Computed values

Within r2SCAN+rVV10, Rb2KLaCl6 in P21/c is found to have a mean Bader atomic volume of rubidium of 29.1 Å^3, a mean Bader atomic volume of potassium of 20.8 Å^3, a mean Bader atomic volume of lanthanum of 20.6 Å^3 and a mean Bader atomic volume of chlorine of 38.2 Å^3.